[ωB97X-D3(BJ)] gaseous ZnCl2(NHMe2)⁻, doublet, anion of: dichloro(dimethylamine)zinc: distance from the zinc centre to a ligand chlorine atom = 2.338 Å, Zn–N separation = 2.258 Å, Cl-Zn-Cl bond angle = 111 deg, minimum bond angle θ(Cl–Zn–N) = 90 deg, maximum Cl-Zn-N angle = 91 deg
[r2SCAN-D4//ωB97X-D3(BJ)] Si(GeH3)Cl3 → Si(GeH3)Cl2 + Cl (gas phase) (remark: not checked against measurements): dissociation energy at 0 K = 4.48 eV
[HSE06 hybrid DFT] F_i defect in amorphous In-Ga-Zn oxide, cation ratio In:Ga:Zn = 1:1:4, fluoride site at q = -1, bond lengths F–Zn 2.05 and 2.18 Å, F–In 2.14 Å, EF at the CBM, referenced to ½F2 (remark: a learned potential made the glass; not checked against measurements; one site in one model; includes a lasting rearrangement of the glass): charged-state formation energy (q = -1) = -3.15 eV
[rev-vdW-DF2] bond scission of adsorbed CH3CO that gives CH2CO* and H* on cobalt (0001): carbon-hydrogen distance in the activated complex (bond being broken) = 1.55 Å, absolute value of the transition-state imaginary frequency, frozen slab = 922 1/cm, Q_ads^TS (Bader, net) = -0.70 e, ZPE difference between transition state and initial state = -0.15 eV
[scalar-relativistic r2SCAN] an isolated pair of neutral Al and Ba atoms, lowest electronic state found: energy gap between the two lowest electronic configurations found at 2.4 Å = 0.24 eV, energy gap between the two lowest electronic configurations found at 2.6 Å = 0.62 eV
[r2SCAN meta-GGA] NiAl (space group Pm-3m, no. 221), Ge_Ni defect: q_Bader(Ge) = -1.63 e, magnetic moment on the Ge atom = 0.0 Bohr magnetons, defect relaxation volume = 7.5 Å^3, minimum Ge-Al distance = 2.59 Å, minimum Ge-Ni distance = 2.85 Å
[r2SCAN meta-GGA] a-InGaZnO4 at a low density of 4.75 g/cm³, Ga atom (bonded to 5 O; 3.29 Å from the defect) at interstitial H (charge +1; as a hydroxyl; nearest metals Zn at 2.6 Å, In at 2.6 Å, In at 2.7 Å, Ga at 3.3 Å and Ga at 3.6 Å) (remark: such values missed their lab check; a learned potential made the glass; includes a lasting rearrangement of the glass): nuclear quadrupole coupling constant C_Q of ⁷¹Ga = 16.5 MHz, ηQ = 0.51
[DFT (PBEsol)] Ir (space group Fm-3m), Os on Ir's site at the 1/2⟨110⟩ 60° dislocation, Burgers vector 1/2⟨110⟩, line along ⟨110⟩, glide plane (111), one defect per 8.1 Å of line: shortest interatomic distance to Os in the bulk crystal = 2.69 Å, q_Löwdin(Os), bulk = 0.19 e
[r2SCAN+rVV10] otherwise H-passivated 4H-SiC(000-1) surface with bilayer-high steps, reaction CH3* + H* → CH4(g) (recombinative desorption) at an atom of a step's edge and the lower terrace's nearest (Si-CH3 and C-H), 2.62 nm² simulation cell (remark: this method missed its lab check on barriers; a state with two lone dangling bonds may have a lower, spin-polarized form): activation energy = 3.25 eV, reverse barrier from the adsorbed products = 0.16 eV, overall barrier height, largest energy difference between any state and a later, higher one, counting desorption = 3.25 eV
[r2SCAN meta-GGA] bixbyite In2O3, H_i–N_O center, ground-state configuration in each charge state (remark: the pair may not be bound; not checked against measurements): E(+3/0) - E_VBM = 0.29 eV, pressure coefficient of the (+3/0) transition level relative to the valence band maximum = -21 meV/GPa, pressure coefficient of the depth of the (+3/0) charge transition level below the conduction band edge = 54 meV/GPa
[rev-vdW-DF2] the reaction CHNH* → CNH* + H* on Al-terminated γ-TiAl(110) (remark: this method missed its lab check): activation energy (Ea) relative to the adsorbed reactant state = 0.28 eV
[rev-vdW-DF2] reaction NH* + O* → OH* + N* on Mo/N-terminated β-Mo2N(001) (remark: not checked against measurements): reaction energy E_rxn, non-interacting separate adsorbates = 0.29 eV
[HSE06 hybrid DFT] Y-substituted m-phase HfO2 (P21/c) with an Y cation fraction of 6.25% and a compensating O-vacancy fraction of 1.56%, fully relaxed, single Hf30Y2O63 SQS (remark: not checked against measurements): calculated bandgap energy (counting any defect levels) = 5.17 eV
[BEEF-vdW on rescaled rev-vdW-DF2 geometries] Cl-substituted PtSi(011) (Si-terminated, one Si → Cl, site depth 1.9 Å), cell edges b₀ < a₀ < c₀ (remark: the same calculation in rev-vdW-DF2 missed its lab check on pure metals; metastable, as a structure with a displaced host atom lies over 1 eV lower): substitution energy ΔE_sub (Cl source: HCl gas minus 0.5 H2, Si sink: solid Si) = 3.30 eV, energy of segregation from the corresponding site 5.1 Å deep to this site (negative if favorable) = 0.31 eV
[r2SCAN on r2SCAN+rVV10 geometries] unsupported (010) nanosheet comprising 6 cationic layers of orthorhombic Pca21-HfO2, c-axis polarization, 1 HF added to each side of the slab, in-plane cell area 26 Å² (remark: not checked against measurements; sensitive to the arrangement of H): absolute difference in E_vac between the top and bottom surfaces = 0.00 eV
[r2SCAN+rVV10] hydroxylated MgO(111), with 13.1 bridging OH per nm², band of the antisymmetric Si-C stretch of CH3 bonded to Si (mixed with the rock of CH3 bonded to Si; one mode per cell) at the reacting site after the step O-H* + SiMe3(NMe2) → O-SiMe3* + HNMe2, 0.9 nm² cell (remark: such values missed their lab check in r2SCAN+rVV10; the product may have lower forms): harmonic normal-mode frequency = 649 1/cm, harmonic wavenumber after deuteration (H → D) = 541 1/cm